DFT (LDA) run on ordered FeSe₀.₁₂₅S₀.₁₂₅Te₀.₇₅ (Amm2) (remark: doubtful: it includes the strain energy of another functional's geometry) finished: energy of mixing from Fe4STe3 and Fe4SeTe3 in the I4mm structure = 1.894 meV/atom